Simulation summary

- orthorhombic Y₄CrOS₆ (space group Pmn2₁, No. 31): r2SCAN mass density 4.39 g/cm³